Calculated properties

Crystal, Symmetry, Case, Method, Remark, Result, experiment
Cu2MoO5, C2/m, "neutral O vacancy (1-fold site), 32-atom host supercell, chemical potentials taken from the elemental phases", PBEsol, -, ΔE_f 3.3 eV, -
Mn5Ni, P-62m, "(10-10) surface, 7.4 Å film", PBEsol, doubtful, average nearest-neighbor distance ⟨d_NN⟩ 2.378 angstrom; slab thickness d between the centres of the outermost atoms 6.436 angstrom; minimum atomic pair distance r_min 2.374 angstrom, -
(110) Eu2H6Ru surface, Fm-3m, 10.4-Å-thick slab, PBEsol, -, largest single-site spin moment (m_max) 6.733 μ_B, -
ordered SrS0.25Se0.75, P2/c, "Sb-for-Se substitution (site 3 of 3), 1 out of 12", evGW0@r2SCAN, -, calculated energy separation between the highest filled and lowest empty states 1.313 eV, -
Zr6MnIn2, P-62m, "neutral In-on-Zr antisite (14-fold site), 27-atom cell, from the pure elements", PBEsol, -, ΔE_f 0.1 eV, -
MoP, P3m1, "Sr-for-Mo substitution, 1 out of 18", r2SCAN, doubtful, substitution energy E_sub 3.4 eV, -
Au5Eu, P6/mmm, "Sr-for-Eu substitution, 1 out of 6", r2SCAN, -, DOS near E_F (about ±0.4 eV) 1.197 states/eV per atom; spin polarization around the Fermi energy 74.33 %; M_tot per cell 35.15 μ_B; largest single-site spin moment (m_max) 6.525 μ_B, -
MoN3Y, C2/c, "Ta-for-Mo substitution, 1 out of 8", DSH, doubtful, calculated largest gap near E_F 1.685 eV, -
CsAuSe3, C2/c, "(001) surface, 14.1 Å film", PBEsol, -, ionization potential 4.8 eV, -
ordered Cd0.5Hg0.25Zn0.25S, P-4m2, "N-for-S substitution (next to 2 Cd and 2 Hg), 1 out of 16", r2SCAN, -, lattice constant a 4.006 angstrom; unit-cell edge length c 11.64 angstrom; ⟨d⟩ from the doped site to its 4 NNs 2.188 angstrom; change in average atomic volume -2.913 %, -
(11-20) F6NbZn surface, P312, 12.5-Å-thick slab, PBEsol, -, work function Φ 4.9 eV, -
BiMg6Sn5, C2/m, "neutral Sn vacancy (site 1 of 3), 24-atom host supercell, chemical potentials taken from the elemental phases", r2SCAN+rVV10, doubtful: it includes the strain energy of another functional's geometry, ΔE_f 0.6 eV, -
(110) La2Se3 surface, P2_1/m, 11.3-Å-thick slab, PBEsol, -, electron affinity χ 4.3 eV, -
ordered HfSe1.5Te0.5, C2/m, "I-for-Te substitution, 1 out of 4", r2SCAN, -, DOS near E_F (about ±0.4 eV) 0.244 states/eV per atom, -
B4La3, Immm, -, HISS, -, DOS near E_F (about ±0.4 eV) 0.518 states/eV per atom, -
S3V2, P-1, "Br-for-S substitution (site 2 of 3), 1 out of 18", SevenNet-l3i5 (machine-learned potential), doubtful, substitution energy E_sub 0.5 eV, -
InPd5, R32, -, MS-B86bl, -, DOS near E_F (about ±0.4 eV) 1.029 states/eV per atom, -
CdNi4Yb, F-43m, "Cu-for-Ni substitution, 1 out of 16", PBEsol, doubtful, DOS near E_F (about ±0.4 eV) 2.854 states/eV per atom; spin polarization around the Fermi energy -17.70 %; M_tot per cell 1.953 μ_B, -
I3Ru, P6_3/mcm, -, r2SCAN+D3(BJ), -, lattice constant a 7.000 angstrom; unit-cell edge length c 6.157 angstrom, "a = 6.982, c = 6.231 Å (hexagonal)"
WReS3Se, Cm, "sheet, 2 layers", HISS+SOC, doubtful, work function Φ 4.3 eV, -
chalcopyrite As2CdGe, -, "Zr-for-Cd substitution, 1 out of 8", r2SCAN, -, calculated largest gap near E_F 0.327 eV; calculated energy separation between the highest filled and lowest empty states 0.000 eV, "undoped As2CdGe (chalcopyrite, I-42d): band gap = 0.54 eV"
SrGa2Al, Pnma, "(001) surface, 11.4 Å film", r2SCAN+D3(BJ), -, calculated energy gap 0.0 eV, -
Hf6InN, R-3, -, PBEsol, -, elastic constant C33 238.4 GPa; elastic constant C44 56.32 GPa; Poisson's ratio (Voigt–Reuss–Hill average) 0.311; v_L (polycrystal) 3.988 km s⁻¹; transverse sound velocity v_t of the polycrystalline aggregate 2.087 km s⁻¹; Debye temperature derived from elastic moduli 259.8 K, -
ordered Hf0.75Ti0.25Se1.5Te0.5, P2/m, "I-for-Se substitution (next to 3 Hf), 1 out of 24", r2SCAN+D3(BJ), -, substitution energy E_sub 0.4 eV, -